Calculated properties

When an added Sn atom in MoSi2 (I4/mmm) (Si-site kick-out, with the displaced Si kept in the cell) is calculated with DFT-r2SCAN, the magnetic moment on the Sn atom is 0 Bohr magnetons, the relaxation volume is 28.0 Å³, the minimum Sn-Mo distance is 2.69 Å and the minimum Sn-Si distance is 2.71 Å.
We ran DFT-r2SCAN on ScN (Fm-3m) ([111] tensile deformation with full transverse and shear relaxation) (remark: past the first instability in r2SCAN) and found that its σ_true (tension, ε = 10%) is 40.4 GPa, its σ_true (tension, ε = 12.5%) is 49.3 GPa, its σ_true (tension, ε = 15%) is 57.4 GPa, its σ_true (tension, ε = 17.5%) is 64.7 GPa, its σ_true (tension, ε = 20%) is 71.1 GPa and its σ_true (tension, ε = 22.5%) is 76.7 GPa.
When SiCl4* → SiCl3* + Cl* on Mo(111) is calculated with harmonic transition-state theory on r²SCAN+rVV10//rev-vdW-DF2 (remark: the same calculation in rev-vdW-DF2 missed its lab check on barriers; it probably has a faster way to split; no saddle, as the path falls straight to the products; a reactant or product has no intact minimum; further bonds break past the saddle), the log10 of the reverse reaction rate per site in s⁻¹ at unit coverages and 300 °C is -16.8.
We ran PBE0-D3(BJ) on a saddle from the learned potential OrbMol-v2 on the gas-phase ligand-exchange reaction RuF5 + SiH2I2 → RuF4I + SiH2FI (remark: not checked against measurements; DFT didn't confirm this saddle) and found that its transition-state electronic energy relative to the separated reactants (quartet path, step 2 of 3) is -62.0 kJ/mol.
We ran PBEsol ΔSCF on HSE06 geometries on an N atom (bonded to 3 Si at 1.70 to 1.85 Å; 1.9 Å from the defect's centre; 3.6 Å into the amorphous Si3N4 from the interface at the N face (000-1) of GaN) at a Si dangling bond (backed by three N) (charge -1; 5.2 Å into the amorphous Si3N4 from the interface at the N face (000-1) of GaN) in a stack of slab of GaN with Si3N4-covered polar faces (remark: atoms' shifts narrowly missed their lab check; one small model of the interface; includes this model's interface dipole) and found that its N 1s CLS vs. the mean BE in the defect-free GaN interior is -1.27 eV, its ΔE_init(N 1s) relative to the mean binding energy inside defect-free GaN is -1.88 eV and its N 1s final-state shift vs. the average peak position in the interior of the pristine GaN is 0.61 eV.
We ran DD-PBE0 on HSE06 geometries on a Re substitutional on Si in α-quartz SiO2 (charge +1, spin 1, about C2 symmetry, nucleus: Si with 4 O at 1.59 to 1.66 Å, 3.24 Å from the atom with the most spin, mean of 2 alike) and found that its net spin within the atom's Voronoi cell is 0.007 electrons.
When the reactant complex of the gas-phase oxidative addition Mo(EtCp)2 + CH3CH2I → Mo(C2H5)(EtCp)2I (triplet state) is calculated with ωB97X-D3(BJ), the entropy relative to the separated reactants at 298 K and 1 bar is -153.3 J/(mol K), the Hirshfeld charge of the first reactant fragment is -0.03 e and the spin density summed over the first reactant's atoms is 1.98.
We ran ωB97M-V//ωB97X-D3(BJ) on the protolytic elimination of HI from TiI4 + CH3CH2OH to form Ti(CH3CH2O)I3 in the gas phase and found that its transmission coefficient κ (Eckart tunneling, highest TS, 100 °C) is 1.7, its transmission coefficient κ (Eckart tunneling, highest TS, 200 °C) is 1.4, its transmission coefficient κ (Eckart tunneling, highest TS, 300 °C) is 1.3 and its transmission coefficient κ (Eckart tunneling, highest TS, 400 °C) is 1.2.
We ran rev-vdW-DF2 on Cp-to-CHCHCHCHCH conversion on Ir(100) (both species adsorbed) (remark: not checked against measurements) and found that its ΔE of reaction with adsorbates at infinite separation is 0.34 eV.
When an O atom (bonded to 4 In at 2.15 to 2.43 Å) in amorphous In-Ga oxide (In:Ga = 3:1) (defect-free, quenched sample 5) is calculated with LAK on r²SCAN geometries (remark: such values missed their lab check; a learned potential made the glass), the ¹⁷O quadrupole coupling constant (C_Q) is -3.06 MHz.
When the bond-breaking step RuOF4* → RuF4* + oxygen adatom on ruthenium (0001) with a preadsorbed CO density of 7.9 nm⁻² (1.02 nm² surface supercell) is calculated with optB88-vdW//rev-vdW-DF2 (remark: the same calculation in rev-vdW-DF2 missed its lab check on clean surfaces' barriers), the energy barrier for the surface reaction from the adsorbed initial state is 0.15 eV, the transition-state energy relative to the gas-phase reactant is -3.73 eV and the transition-state destabilization relative to the clean surface, both energies referenced to the gas (positive = less stable) is 0.91 eV.
When an In atom (with a share of the trapped electrons; neighbours O at 2.09, 2.15, 2.19 and 2.45 Å; nearest metal Zn at 2.65 Å; 1.82 Å from the defect) at an O vacancy holding one H (charge -1; as H on metal; the missing O was bonded to 2 In, 1 Ga and 1 Zn; nearest metals In at 1.8 Å, Zn at 1.9 Å, Ga at 2.3 Å, In at 2.6 Å and Zn at 3.0 Å) in amorphous InGaZnO4 is calculated with LAK on r²SCAN geometries (remark: such values missed their lab check, which had only other elements; a learned potential made the glass; it may ionize in a larger cell; metals trap two of the electrons, and in HSE06 such forms are almost never as stable as charge +1), the ¹¹⁵In quadrupolar coupling constant C_Q is -316 MHz and the EFG tensor asymmetry is 0.28.